DFT results

1. orthorhombic ReCl2Br2 [Immm, #71], S_Cl defect, 1 out of 12: rVV10 net spin moment of the cell 1 μB, largest spin moment on one atom 0.853 μB
2. stannite Cu2CdGeSe4, Rh_Cd defect, 1 out of 5: SCAN+rVV10 (remark: doubtful: the moment doesn't fit the electron count, so bands are partly filled on this k-mesh) net spin moment of the cell 0.845 μB, largest spin moment on one atom 0.372 μB
3. cubic Ca2RuH6 [Fm-3m, #225], Li_Ca defect, 1 out of 8: DFT (LDA) net spin moment of the cell 1 μB, largest spin moment on one atom 0.223 μB
4. YSeF [P4/nmm], neutral F vacancy, 24-atom cell: DFT-r2SCAN net spin moment of the cell 1 μB, largest spin moment on one atom 0.059 μB